Crystal  System  Theory  Remark  Lower limit of the base-10 logarithm of the rate of uptake on TiN(100) relative to that on SiO$_{2}$ at 150 °C  Lower limit of the base-10 logarithm of the rate of uptake on TiN(100) relative to that on SiO$_{2}$ at 250 °C  Lower limit of the base-10 logarithm of the rate of uptake on TiN(100) relative to that on SiO$_{2}$ at 350 °C  Upper limit of lg(R_TiN(100)/R_SiO$_{2}$) at T = 150 °C  Upper limit of lg(R_TiN(100)/R_SiO$_{2}$) at T = 250 °C  Upper limit of lg(R_TiN(100)/R_SiO$_{2}$) at T = 350 °C
clean TiN(100) vs. a-SiO$_{2}$ with 4.1 OH/nm²  initial uptake of (benzene)(1,3-cyclohexadiene)ruthenium after the inhibitor acetylacetone (enol) (100 Pa; a full layer wherever it stays), precursor partial pressure 10 Pa  transition-state theory on rev-vdW-DF2//r2SCAN+rVV10 (no better than guessing on published processes)  this method missed its lab check on sticking probabilities; first steps on ideal surfaces, not a film's selectivity; one patch of a glass that a learned potential made; the limits are for a further step that takes 1 s or no time; the slab has a lower form; this approach missed its lab check on selectivity; uptake on SiO2 may be too low; uptake on TiN(100) may be too low  -62.4  -50.4  -42.2  -59.1  -45.1  -35.5